Calculated properties

1. 4H-SiC in P63mc, H-vacancy pair (H_i–V_C), 4H polytype, charge +3, C1 but nearly Cs symmetry, atom: the defect's H, with 2 Si as neighbours: r2SCAN single-atom (Einstein) wavenumber (stiffest axis, with all other atoms held) 934 cm-1, single-atom (Einstein) wavenumber (middle axis, with all other atoms held) 749 cm-1, single-atom (Einstein) wavenumber (softest axis, with all other atoms held) 590 cm-1
2. α-quartz SiO2 in P3221, S-P pair (S_O–P_Si), charge +1, C1 symmetry, atom: the defect's P, with 3 O and 1 S as neighbours: PBEsol at r²SCAN's lattice single-atom (Einstein) wavenumber (stiffest axis, with all other atoms held) 730 cm-1
3. Si, Si-Ge pair (Si_i–Ge_Si), charge +2, C2v symmetry, atom: the defect's Si, with 9 Si and 1 Ge as neighbours: PBEsol at r²SCAN's lattice single-atom (Einstein) wavenumber (stiffest axis, with all other atoms held, 64-site cell, one k-point) 244 cm-1
4. baddeleyite (ZrO2), C-Al pair (C_O–Al_Zr), charge +3, at a 3-fold site of O, C1 symmetry, atom: the defect's C, with 2 O and 1 Al as neighbours: r2SCAN single-atom (Einstein) wavenumber (stiffest axis, with all other atoms held) 1204 cm-1, single-atom (Einstein) wavenumber (middle axis, with all other atoms held) 1081 cm-1, single-atom (Einstein) wavenumber (softest axis, with all other atoms held) 523 cm-1